Simulation summary

- Al2InGaTe4 (space group I222): DFT (r2SCAN) (remark: doubtful: the cell and its end members may not have kept one structure) mixing enthalpy with respect to I-42m In3GaTe4 and I-42m Al3GaTe4 -57.99 meV atom⁻¹
- AlIn2GaTe4 (space group I222): PET-MAD-S 1.6 (machine-learned potential) (remark: doubtful: the cell and its end members may not have kept one structure) mixing enthalpy with respect to I-42m In3GaTe4 and I-42m Al3GaTe4 65.76 meV atom⁻¹